DFT results

With DD-r2SCANH with spin-orbit coupling, we obtain for Ba2LaTaO6 (C2/m) a smallest vertical gap relative to the band gap Eg, both from DD-r2SCANH of 0.13 eV.